Fe2Co3Ge (P-3m1), (01-12) surface; r2SCAN; work function: 4.79 eV
Ba4Nb3O10 (I4/mmm), (001) surface; r2SCAN; work function: 2.05 eV
(301)-oriented Fe₈Ir surface (No. 139); r2SCAN; work function: 4.89 eV
(001)-oriented ZrAsSe surface (No. 129); r2SCAN; work function: 4.54 eV
Sc4Zn3Ga (R-3m), (01-15) surface; r2SCAN; work function: 3.59 eV
Zr2CSb (P63/mmc), (10-12) surface; r2SCAN; work function: 3.40 eV
(201̄)-oriented MnIr₅ surface (No. 10); r2SCAN+rVV10; work function: 5.41 eV
(301)-oriented Ca₂SnGe₂ surface (No. 127); r2SCAN; work function: 3.50 eV
(0001)-oriented Sc₅N₄ surface (No. 166); r2SCAN; work function: 4.75 eV
(001)-oriented NbAu surface (No. 67); r2SCAN; work function: 4.28 eV
(105)-oriented MoSi2-type Hf₂Cu surface (No. 139); r2SCAN; work function: 3.91 eV
TiCo4Al3 (I4/mmm), (101) surface; r2SCAN; work function: 3.94 eV
(332)-oriented Ni₂B surface (No. 140), spin-unpolarized; r2SCAN; work function: 5.06 eV
(221)-oriented L12 MnPd₃ surface (No. 221); r2SCAN; work function: 4.59 eV
(111)-oriented Y₁₁Ge₁₀ surface (No. 139); r2SCAN; work function: 3.21 eV
(112̄3)-oriented Er₂Fe₃Al surface (No. 166); r2SCAN; work function: 3.49 eV